DFT results

hexagonal ZnS (zinc sulfide) in P6_3mc, slip by 1/3[-1-123] on the (11-22) plane, glide plane in the 1.22 Å interlayer gap by HSE06 on r2SCAN geometries (remark: not checked against measurements) → unstable stacking fault energy γ_usf with relaxation only normal to the slip plane 1259 mJ/m²
hexagonal CdS (cadmium sulfide) in P6_3mc, slip by 1/3[2-1-10] on the (0001) plane, shuffle set by HSE06 on r2SCAN geometries (remark: not checked against measurements) → unstable stacking fault energy γ_usf with in-plane relaxation also allowed 555 mJ/m²
cubic GaSb (gallium antimonide) in F-43m, slip by 1/2[1-10] on the (111) plane, shuffle set, 3% tensile strain normal to the slip plane, including work against the constant normal stress by HSE06 on r2SCAN geometries (remark: not checked against measurements; the cell has little or no gap) → unstable stacking fault energy γ_usf with relaxation only normal to the slip plane 1058 mJ/m²
cubic C in Fd-3m, slip by 1/2[1-10] on the (110) plane by HSE06 on r2SCAN geometries (remark: not checked against measurements) → unstable stacking fault energy γ_usf with relaxation only normal to the slip plane 13266 mJ/m²
cubic CSi in F-43m, slip by 1/2[1-10] on the (111) plane, shuffle set, 3% tensile strain normal to the slip plane, including work against the constant normal stress by LDA on r2SCAN geometries (remark: not checked against measurements) → unstable stacking fault energy γ_usf with relaxation only normal to the slip plane 3664 mJ/m²
tetragonal NbP (niobium phosphide) in I4_1md, shear displacement by [100] across the (010) plane, glide plane in the 1.67 Å interlayer gap by RPBE on r2SCAN geometries (remark: not checked against measurements) → unstable stacking fault energy γ_usf with in-plane relaxation also allowed 2036 mJ/m²
GaP in F-43m, slip by 1/2[1-10] on (111), in the shuffle set, under 2% compressive biaxial strain in the plane by PBEsol on r2SCAN geometries (remark: not checked against measurements) → unstable stacking fault energy γ_usf with relaxation only normal to the slip plane 1328 mJ/m²
hexagonal InN (indium nitride) in P6_3mc, shear displacement by [0001] across the (10-10) plane, glide plane in the 2.05 Å interlayer gap by LDA on r2SCAN geometries (remark: not checked against measurements; a relaxation didn't converge; the crystal came apart on this path, so it's no barrier to slip) → unstable stacking fault energy γ_usf with relaxation only normal to the slip plane 3346 mJ/m²
Ni2Si in Pnma, slip by [010] on (101), between atomic planes 0.77 Å apart, axes b < a < c by LDA on r2SCAN geometries (remark: not checked against measurements) → unstable stacking fault energy γ_usf with in-plane relaxation also allowed 795 mJ/m²
cubic Ni-Al compound NiAl in Pm-3m, shear displacement by [001] across the (110) plane, 2% in-plane biaxial tension (strain) by r²SCAN (remark: not checked against measurements) → unstable stacking fault energy γ_usf with in-plane relaxation also allowed 785 mJ/m², normalized displacement at the GSFE curve maximum, with sideways relaxation also allowed 0.3
hexagonal GaN (gallium nitride) in P6_3mc, slip by 1/3[1-100] on the (0001) plane, glide set, n = 2×10²⁰ cm⁻³ by HSE06 on r2SCAN geometries (remark: not checked against measurements) → unstable stacking fault energy γ_usf with relaxation only normal to the slip plane 1935 mJ/m², generalized stacking fault energy (GSFE) at the end of the slip path, relaxed only normal to the fault plane 67.5 mJ/m²
cubic CdTe (cadmium telluride) in F-43m, slip by 1/2[1-10] on the (111) plane, shuffle plane, 2% in-plane biaxial compression by PBEsol on r2SCAN geometries (remark: not checked against measurements) → unstable stacking fault energy γ_usf with in-plane relaxation also allowed 348 mJ/m²
hexagonal CdSe (cadmium selenide) in P6_3mc, slip by 1/3[-12-10] on the (10-10) plane, cut through the narrow interlayer gap, 1.25 Å wide by LDA on r2SCAN geometries (remark: not checked against measurements) → unstable stacking fault energy γ_usf with in-plane relaxation also allowed 954 mJ/m²
tetragonal In in I4/mmm, shear displacement by [100] across the (011) plane by r²SCAN (remark: not checked against measurements) → unstable stacking fault energy γ_usf with relaxation only normal to the slip plane 72.2 mJ/m², normalized displacement at the GSFE curve maximum, with atoms relaxed only normal to the fault plane 0.5, peak restoring shear stress from the GSFE curve, normal-only relaxation 0.68 GPa
cubic CoSi2 (cobalt silicide) in Fm-3m, slip by 1/2[1-10] on the (110) plane, glide plane in the 1.88 Å interlayer gap by PBEsol on r2SCAN geometries (remark: not checked against measurements) → unstable stacking fault energy γ_usf with relaxation only normal to the slip plane 1800 mJ/m²
cubic BN in F-43m, slip by 1/6[11-2] on the (111) plane, glide-set plane, stretched 3% along the slip-plane normal, with the work term of that constant normal stress included in the energy by PBEsol on r2SCAN geometries (remark: not checked against measurements) → unstable stacking fault energy γ_usf with relaxation only normal to the slip plane 3411 mJ/m², generalized stacking fault energy (GSFE) at the end of the slip path, relaxed only normal to the fault plane 81.3 mJ/m²
hexagonal Os in P6_3/mmc, slip by 1/3[2-1-10] on the (0001) plane by r²SCAN (remark: not checked against measurements) → unstable stacking fault energy γ_usf with in-plane relaxation also allowed 1359 mJ/m², normalized displacement at the GSFE curve maximum, with sideways relaxation also allowed 0.28
cubic AlAs (aluminum arsenide) in F-43m, slip by 1/2[1-10] on the (111) plane, on the shuffle plane, hole density n_h = 10×10²⁰ /cm³ (free carriers) by PBEsol on r2SCAN geometries (remark: not checked against measurements) → unstable stacking fault energy γ_usf with relaxation only normal to the slip plane 945 mJ/m²
cubic AsB in F-43m, slip by 1/6[11-2] on the (111) plane, glide set, biaxially stretched by 2% parallel to the slip plane by LDA on r2SCAN geometries (remark: not checked against measurements) → unstable stacking fault energy γ_usf with relaxation only normal to the slip plane 2253 mJ/m², generalized stacking fault energy (GSFE) at the end of the slip path, relaxed only normal to the fault plane 76.6 mJ/m²
cubic TiN (titanium nitride) in Fm-3m, slip by 1/2[1-10] on the (110) plane by r²SCAN (remark: not checked against measurements) → unstable stacking fault energy γ_usf with relaxation only normal to the slip plane 1446 mJ/m², normalized displacement at the GSFE curve maximum, with atoms relaxed only normal to the fault plane 0.5, peak restoring shear stress from the GSFE curve, normal-only relaxation 24.12 GPa
cubic Si in Fd-3m, slip by 1/2[1-10] on the (111) plane, on the shuffle plane, hole density n_h = 10×10²⁰ /cm³ (free carriers) by PBEsol on r2SCAN geometries (remark: not checked against measurements) → unstable stacking fault energy γ_usf with relaxation only normal to the slip plane 1403 mJ/m²
Mg in P63/mmc, slip by 1/3[2-1-10] on (0001) by r²SCAN (remark: not checked against measurements) → unstable stacking fault energy γ_usf with in-plane relaxation also allowed 113 mJ/m², normalized displacement at the GSFE curve maximum, with sideways relaxation also allowed 0.72
cubic Rh in Fm-3m, slip by 1/6[11-2] on the (111) plane, 3% out-of-plane tensile strain, with work against the resulting constant stress counted in the energy by LDA on r2SCAN geometries (remark: not checked against measurements) → unstable stacking fault energy γ_usf with relaxation only normal to the slip plane 457 mJ/m², generalized stacking fault energy (GSFE) at the end of the slip path, relaxed only normal to the fault plane 218 mJ/m²
cubic PbS (lead sulfide) in Fm-3m, slip by 1/2[1-10] on the (110) plane by r²SCAN (remark: not checked against measurements; the crystal is soft or unstable, so it depends on the cell's height) → unstable stacking fault energy γ_usf with relaxation only normal to the slip plane 364 mJ/m², normalized displacement at the GSFE curve maximum, with atoms relaxed only normal to the fault plane 0.5, peak restoring shear stress from the GSFE curve, normal-only relaxation 3.42 GPa
hexagonal Hf in P6_3/mmc, slip by 1/3[-12-10] on the (10-10) plane by LDA on r2SCAN geometries (remark: not checked against measurements) → unstable stacking fault energy γ_usf with relaxation only normal to the slip plane 324 mJ/m²
cubic Al in Fm-3m, slip by 1/6[11-2] on the (111) plane by r²SCAN (remark: not checked against measurements) → unstable stacking fault energy γ_usf with relaxation only normal to the slip plane 218 mJ/m², normalized displacement at the GSFE curve maximum, with atoms relaxed only normal to the fault plane 0.62, peak restoring shear stress from the GSFE curve, normal-only relaxation 3.46 GPa, generalized stacking fault energy (GSFE) at the end of the slip path, relaxed only normal to the fault plane 157 mJ/m²
InP in F-43m, slip by 1/2[1-10] on (111), in the shuffle set, with 2×10²⁰ free electrons per cm³ by r²SCAN (remark: not checked against measurements) → unstable stacking fault energy γ_usf with in-plane relaxation also allowed 856 mJ/m², normalized displacement at the GSFE curve maximum, with sideways relaxation also allowed 0.5
cubic Au in Fm-3m, slip by 1/2[1-10] on the (111) plane by LDA on r2SCAN geometries (remark: not checked against measurements) → unstable stacking fault energy γ_usf with in-plane relaxation also allowed 91.8 mJ/m²
cubic TaC (tantalum carbide) in Fm-3m, slip by 1/2[1-10] on the (111) plane by PBEsol on r2SCAN geometries (remark: not checked against measurements) → unstable stacking fault energy γ_usf with relaxation only normal to the slip plane 2823 mJ/m²
InAs in F-43m, slip by 1/2[1-10] on (111), in the shuffle set by HSE06 on r2SCAN geometries (remark: not checked against measurements; the cell has little or no gap) → unstable stacking fault energy γ_usf with relaxation only normal to the slip plane 907 mJ/m²
cubic BP in F-43m, slip by 1/6[11-2] on the (111) plane, cut through the narrowly spaced double layer, i.e. the glide set by LDA on r2SCAN geometries (remark: not checked against measurements) → unstable stacking fault energy γ_usf with relaxation only normal to the slip plane 2838 mJ/m², generalized stacking fault energy (GSFE) at the end of the slip path, relaxed only normal to the fault plane 43.0 mJ/m²
hexagonal AlN (aluminum nitride) in P6_3mc, slip by 1/3[-12-10] on the (10-10) plane, cut through the narrow interlayer gap, 0.90 Å wide by LDA on r2SCAN geometries (remark: not checked against measurements) → unstable stacking fault energy γ_usf with in-plane relaxation also allowed 3872 mJ/m²